Computed values

crystal  symmetry  system  theory  result
Li₂FeCoP₂  P-4m2, No. 115  (001) in-plane biaxial strain of +1%  PBE  calculated E_gap 0.0 eV
Hf₂WMo₂C₅  R-3m, No. 166  -  PET-OMat-S (machine-learned potential)  C44 199.3 GPa